{"formula": "the reaction HfCp2Cl2* → HfCp2Cl* + Cl* on Si-terminated HfSi(210) (axes b < c < a)", "xc": "harmonic transition-state theory on optB88-vdW//rev-vdW-DF2", "remark": "the same calculation in rev-vdW-DF2 missed its lab check on barriers", "decadic logarithm of the forward rate coefficient in s⁻¹ at 200 °C": 11.4, "decadic logarithm of the forward rate coefficient in s⁻¹ at 300 °C": 11.5, "decadic logarithm of the forward rate coefficient in s⁻¹ at 400 °C": 11.6, "log10 of the backward rate constant in site⁻¹ s⁻¹ at 300 °C and unit coverages": 11.8, "log10 of the reaction probability per incident gas molecule at 300 °C": 0.0}
{"formula": "A-La2O3", "case": "nitrogen–zirconium complex (N_O–Zr_La), charge +1, spin 1/2, on the O site with 6 La at a mean 2.73 Å, about C1 symmetry, nucleus: La with 6 O at 2.35 to 2.72 Å and 1 N at 2.76 Å, 2.76 Å from the atom with the most spin", "xc": "r²SCAN on HSE06 geometries", "remark": "this charge is never the stable one", "Voronoi atomic spin population ρ [electrons]": -0.003}
{"formula": "one Zr atom on free-standing monolayer 1H-MoSe2 with O in place of one Se of the upper face", "case": "where it lands from above", "xc": "r²SCAN+rVV10", "net atomic charge of Zr from Bader analysis [e]": 1.63, "local magnetic moment on the Zr atom from Hirshfeld partitioning [μ_B]": 0.34, "total spin moment of the cell [μ_B]": 2, "shortest Zr-O distance [angstrom]": 2.05, "shortest Zr-Se distance [angstrom]": 2.48, "shortest Zr-Mo distance [angstrom]": 2.71}
{"formula": "vitreous InGaZnO4", "case": "reaction Zn-O + HBr → Zn-Br + H-O of one molecule with one Zn-O bond, at one 1.98 Å bond picked as typical, with the attacked Zn bonded to 4 O, and the leaving O to 3 Zn and 1 In at angles of 86°, 109° and 114° to the bond", "xc": "r²SCAN+rVV10", "remark": "this method missed its lab check on reaction energies; a learned potential made the glass; other bonds change too; the search is unsure in glasses with a metal; the molecule falls apart with no barrier; the attacked bond doesn't fully break; includes a lasting rearrangement of the glass", "ΔrE relative to the infinitely separated molecule and glass, negative if exoergic [eV]": 1.08}
{"formula": "gallium zinc oxide (amorphous, 1 Ga per 1 Zn)", "case": "O atom (bonded to 1 Ga and 3 Zn at 1.86 to 2.16 Å), defect-free, quenched sample 7", "xc": "r²SCAN with semicore states", "remark": "such values missed their lab check; a learned potential made the glass", "¹⁷O quadrupole coupling C_Q (eQV_zz/h) [MHz]": -3.17}
{"formula": "Ag at the Mo(110)/β-Si3N4(0001) coincidence interface", "case": "substituting on the most compressed Mo site, one solute atom per 1.05 nm², matched at 15:2 surface cells, rotated by 19.5°, Si3N4 strained by 3.6% and 1.5%", "xc": "r2SCAN", "remark": "not checked against measurements; an idealized interface, with no sites tried inside the Si3N4", "E_seg vs. substitutional solute in bulk Mo (E_seg < 0: segregation favored) [eV]": 0.07}
{"formula": "amorphous HfO2 on amorphous SiO2", "case": "O atom (bonded to 3 Hf at 1.99 to 2.14 Å; 2.2 Å from the defect's centre; 5.0 Å into the amorphous HfO2 from the other interface) at interstitial H (charge -1; 5.2 Å into the amorphous HfO2 from the interface) in a stack", "xc": "HSE06 ΔSCF", "remark": "atoms' shifts narrowly missed their lab check; one small model of the interface; includes a wider rearrangement of the stack", "EB(O 1s, with defect) − EB(O 1s, same atom without defect) [eV]": -0.18}
{"formula": "zinc-blende GaAs", "sg": "F-43m", "case": "Ir on Ga's site, charge +1, 1 unpaired electron, no free-carrier scattering, 1e20 defects/cm³", "xc": "HSE06 (partly with r²SCAN force constants) + T-matrix and Boltzmann transport", "remark": "the same calculation in r2SCAN missed its lab check on dopants that give free carriers; the defect's scattering is probably a little low; leaves out scattering by the defect's spin or reorientation; rough, as its electronic state depends on the k-points", "lattice contribution to the thermal conductivity at 200 K [W m⁻¹ K⁻¹]": 18.7, "lattice contribution to the thermal conductivity at 400 K [W m⁻¹ K⁻¹]": 12.6, "lattice contribution to the thermal conductivity at 600 K [W m⁻¹ K⁻¹]": 9.57}
{"formula": "bare TiN(100) surface", "case": "reaction SiH2I2 → SiH2I* + I* (dissociative adsorption), 1.16 nm² cell", "xc": "RPBE//r²SCAN+rVV10", "remark": "not checked against measurements; its electronic state is in doubt", "adsorption energy before reaction, E(adsorbed) − E(separated) [eV]": -1.09, "reaction energy with the separated reactants as the zero of energy, to the product [eV]": -0.95}
{"formula": "gaseous Ga(O2CH)", "case": "name: (formato)gallium", "xc": "G0W0@ωB97X-D3(BJ)//ωB97X-D3(BJ)", "remark": "not checked against measurements", "electron binding energy of occupied level 8, numbered downward from the highest with degenerate levels taken together [eV]": 26.7, "electron binding energy of occupied level 9, numbered downward from the highest with degenerate levels taken together [eV]": 30.4, "electron binding energy of occupied level 10, numbered downward from the highest with degenerate levels taken together [eV]": 33.5}
{"formula": "bare MgO(100) surface", "case": "C atom (in C5H7O2; bonded to O and 2 C; one of 2 alike) of reacted acetylacetone (enol) (split into C5H7O2 (on Mg) and H (on O)), coverage 0.71 per nm²", "xc": "PBEsol ΔSCF on r²SCAN+rVV10 geometries", "remark": "not checked against measurements; other products may be lower; less sure, as electrons probably drifted into a level that the hole pulls down", "C 1s XPS chemical shift vs. C bonded to O and 2 C in gaseous acetylacetone, C–O 1.25 Å, C–C 1.43–1.50 Å [eV]": -1.73}
{"formula": "ZrO2", "sg": "P21/c, no. 14", "case": "brittle cleavage parallel to the (010) crystallographic plane, baddeleyite structure, axes a < b < c, β = 99°, cut between atomic planes 0.08 Å apart, with O outermost on both sides", "xc": "PBEsol on rescaled r²SCAN geometries", "remark": "not checked against measurements; may depend on the slab's thickness; the slab may have begun to change phase, so it may depend on the thickness", "relaxed work of separation W_sep in the 1×1 surface cell (both surfaces combined) [J/m^2]": 2.81}
{"formula": "Ni(CH2CHCH2)2* → Ni(CH2CHCH2)(CH2CCH2)* + H* on Ni-precovered, Si-terminated NiSi2(111) (15.6 Ni/nm²)", "case": "1.15 nm² cell", "xc": "rev-vdW-DF2", "breaking C-H bond distance at the TS [angstrom]": 1.82, "ν‡ (magnitude of the imaginary frequency, fixed slab) [cm^-1]": 491, "net Bader charge of the adsorbate at the transition state [e]": -0.51, "change in forward activation energy on including zero-point energy [eV]": -0.16}
{"formula": "indium zinc oxide (amorphous, 1 In per 5 Zn)", "case": "O atom (bonded to 2 In and 1 Zn; to 2 In and 2 Zn without the defect; 2.77 Å from the defect) at an O vacancy holding one H (charge +1; as H on metal; the missing O was bonded to 2 In and 1 Zn; nearest metals Zn at 2.0 Å, In at 2.1 Å, In at 2.5 Å, Zn at 2.8 Å and Zn at 3.2 Å)", "xc": "r2SCAN", "remark": "not checked against measurements; a learned potential made the glass; without the cell's charged background, about 0.2 eV higher per unit of positive charge; with the core hole its sign may differ", "ΔEB(O 1s, initial state) with respect to the pristine-film O average [eV]": -0.23, "initial-state chemical shift of the O 1s XPS binding energy from the same atom's defect-free value [eV]": 0.33}
{"formula": "β-Si3N4(0001) with 6.0 F and 6.0 NH per nm²", "case": "reaction Si* + F* + iPrOH(g) → Si(OiPr)* + HF(g) at a top Si atom (originally bonded to 3 N and 1 F), 1.50 nm² cell", "xc": "rev-vdW-DF2//r²SCAN+rVV10", "remark": "not checked against measurements", "reaction energy ΔE for taking up the ligand [eV]": 0.21}
{"formula": "alpha-quartz SiO2", "case": "carbon–vacancy complex (C_Si–V_O), net spin 1 μB at charge +1 and 0 μB at charge 0, in a metastable form at charge +1", "xc": "HSE06", "remark": "one charge is never the lowest (negative U); one vibration describes it poorly; such values missed their lab check", "Huang–Rhys S of the final charge state +1 after a vertical transition at the geometry of charge state 0": 140, "ħΩ (charge +1, +1/0 configuration coordinate) [meV]": 21, "Huang–Rhys S of the final charge state 0 after a vertical transition at the geometry of charge state +1": 82, "ħΩ (charge 0, +1/0 configuration coordinate) [meV]": 35, "emission FWHM at 0 K for electron capture in charge state +1 [eV]": 0.50}
{"formula": "B on an interstitial site of the Si-terminated NiSi2(111) / N-terminated TiN(111) coincidence interface", "case": "most stable interstitial site, one solute atom per 0.88 nm², matched at 7:12 surface cells, rotated by 10.9°, TiN strained by -2.8% and -2.8%", "xc": "r2SCAN", "remark": "not checked against measurements; an idealized interface, with no sites tried inside the TiN", "segregation energy relative to an interstitial site in bulk NiSi2 (negative = favourable) [eV]": -3.76}
{"formula": "non-crystalline In–Ga–Zn oxide with [In]:[Ga]:[Zn] = 1:3:6", "case": "O atom (neighbours Zn at 1.95 Å (which has 4 O), Zn at 1.97 Å (4 O), In at 2.14 Å (5 O), In at 2.28 Å (4 O); 3.15 Å from the defect) at an O vacancy (charge 0; the missing O was bonded to 3 In and 1 Zn; nearest metals In at 2.0 Å, Zn at 2.4 Å, In at 2.5 Å, In at 2.5 Å and In at 3.0 Å), 1 eV broadening, energy scale calibrated to ZnO's measured peak", "xc": "r²SCAN with half a core hole", "remark": "not checked against measurements; a learned potential made the glass; it may ionize in a larger cell", "O K-edge XANES peak height (absolute cross section, peak 1 of 3) [Mb]": 0.85, "absolute height of the 2nd of 3 peaks in the oxygen K-edge absorption spectrum [Mb]": 1.14, "O K-edge XAS peak height (absolute cross section, 3rd of 3 peaks) [Mb]": 0.38}
{"formula": "O_i near the SiO2/Si-strained Si0.5Ge0.5(001) interface", "case": "1.7 Å into the Si0.5Ge0.5 from interface 1, bonded to 2 Si at charge 0, bonded to 3 Si at charge -2, Fermi level at the VBM of Si0.5Ge0.5, against O2 molecules", "xc": "r2SCAN", "remark": "one site in one model; its depth differs with its charge; not checked against measurements", "defect formation energy in charge state -1 [eV]": -0.48, "defect formation energy in charge state -2 [eV]": -0.15}
{"formula": "3C-SiC", "case": "indium-for-carbon substitution, charge +1, 2 unpaired electrons, no free-carrier scattering", "xc": "PBEsol (partly with r²SCAN force constants) + T-matrix and Boltzmann transport", "remark": "the same calculation in r2SCAN missed its lab check on dopants that give free carriers; the defect's scattering is probably a little low; leaves out scattering by the defect's spin or reorientation; may not be converged in the phonon mesh; rough, as it's largely extrapolated to long waves; rough, as its electronic state depends on the k-points", "lattice part of the thermal conductivity at 300 K with 1 × 10²¹ defects per cm³ [W m⁻¹ K⁻¹]": 38.0}
{"formula": "substoichiometric antipolar Pbca HfO2 missing 3.12% of its oxygen atoms, with the vacancies uncompensated", "case": "clamped to the polar phase's (001) plane at +2% biaxial strain, in its own lowest orientation, Hf32O62 cell", "xc": "r2SCAN", "remark": "not checked against measurements", "shortest pseudocubic lattice parameter [angstrom]": 4.926, "median of the three pseudocubic lattice parameters [angstrom]": 5.128, "largest pseudocubic lattice parameter [angstrom]": 5.350}
{"formula": "bare Mo(110)", "case": "band of the rock of CH3 bonded to C (mixed with the C-C stretch of CH3 bonded to C; the highest in wavenumber of 8 such; 2 modes per cell) at the reacting site after the step SiH3(NiPr2) → SiH3* + NiPr2*, 1.1 nm² cell", "xc": "PBEsol", "remark": "such values missed their lab check in r2SCAN+rVV10; the product may have lower forms", "mean harmonic wavenumber weighted by IR intensity [cm^-1]": 1142}
{"formula": "cubic diamond (C)", "case": "substitutional cadmium dopant, net spin 2 μB at charge 0 and 1 μB at charge -1", "xc": "r2SCAN", "remark": "this method missed its lab check", "charge-state transition level (-1/0) referenced to the VBM [eV]": 2.14, "charge-state transition level (-1/0) under the CBM [eV]": 2.22}
{"formula": "fcc Cu Σ5(210)[001] symmetric tilt grain boundary with substitutional Si", "case": "one Si atom per 0.14 nm² of boundary, pulled along its normal at 0 K with the lateral lattice held, 30-site bicrystal 3.6 Å across at its narrowest with boundaries 12 Å apart", "xc": "PBEsol", "remark": "not checked against measurements; usually a few % past an instability", "maximum normal stress in a first-principles tensile test [GPa]": 19.1}